First-principles data

CaGe (Cmcm, No. 63), gap: HSE06, wavelength: 300, period: 100, width: 30, height: 150 by Meep, on r2SCAN -> WGP extinction ratio at λ = 300 nm 28.2 dB, wire grid polariser transmission at 300 nm 56 %